| Formula | Symmetry | Method | Formation enthalpy [eV per atom] |
|---|---|---|---|
| ordered AgAlTe₀.₅S₁.₅ | C2 | LDA | -0.71 |
| HfVCS | P-6m2 | vdW-DF2 | -1.00 |
| Pt₆ZnGa | Cmmm | SCAN+rVV10 | -0.32 |
| Ag₂GaSn | P4/mmm | LDA | 0.06 |
| MgHfZnGa | Pmmm | rVV10 | -0.25 |
| Ag₆As₂O₆SeS | R3 | HSE06 | -0.36 |
| NaLaAuBi | F4̄3m | r2SCAN | -0.80 |
| KCdSbBrCl₅ | P1 | PBEsol | -1.23 |